Within TPSS, a neutral Al-on-Ga antisite (site 4 of 6) in Al2InGa9N12 in Cm (24-atom cell) is found to have a computed widest gap in the density of states around EF of 2.069 eV and a computed HOMO-LUMO energy gap ΔEHL of 2.069 eV.